Computed values

* β-Si<sub>3</sub>N<sub>4</sub> (P6<sub>3</sub>/m), P-on-N substitution, charge -1, spin 1/2, on the N site with 3 Si at a mean 1.74 Å, about C1 symmetry, nucleus: N with 3 Si at 1.70 to 1.76 Å, 1.76 Å from the atom with the most spin: r²SCAN on HSE06 geometries (remark: this charge is never the stable one) ¹⁴N nuclear quadrupole coupling constant -2.28 MHz, spin-up minus spin-down electron count in the atom's Voronoi cell 0.055 electrons